Computed values

PBE gives K2NiF4-type Sr<sub>2</sub>TiO<sub>4</sub> (biaxial ε<sub>∥</sub> = -1%, (110) plane) (remark: doubtful) a hole effective mass m<sub>h</sub>* harmonically averaged over directions of 1.514 m₀.